DFT results

| Crystal | Space group | Method | Result |
|---|---|---|---|
| YPt5Si | P4/mmm, no. 123 | r2SCAN meta-GGA | average partial charge on yttrium by Bader partitioning 1.80 e; average partial charge on platinum by Bader partitioning -0.67 e; average partial charge on silicon by Bader partitioning 1.54 e |
| Pt3Sn | P6_3/mmc, no. 194 | r2SCAN meta-GGA | ρλ along the worst axis 28.8 ×10⁻¹⁶ Ω m² |
| Zr3SnO8 | I-42m, no. 121 | r2SCAN meta-GGA | volumetric mass density 6.32 g/cm^3 |
| Rb2HgAcF8 | P-1 | r2SCAN meta-GGA | m(Hg) 0.32 Bohr magnetons |